{"compound": "ScGaAl2N4", "space_group": "P3m1", "system": "at a pressure of 1.5 GPa", "method": "PBEsol", "theoretical minimum direct band gap [eV]": 3.091}
{"compound": "MgHgO2", "space_group": "R-3m", "method": "r2SCAN", "theoretical minimum direct band gap [eV]": 2.791}
{"compound": "Cs2AgBiCl6 double perovskite", "method": "r²SCAN+SOC", "theoretical minimum direct band gap [eV]": 2.172}
{"compound": "LaSbO4", "space_group": "I41/a", "method": "r²SCAN+D3(BJ)-ATM", "theoretical minimum direct band gap [eV]": 3.528}